First-principles data

[rev-vdW-DF2] monoclinic ScHfZr2N in P2/m, Bi at the Sc position (BiSc), site fraction 1/6: D(E) averaged from about 0.4 eV below to about 0.4 eV above EF = 0.895 states/eV per atom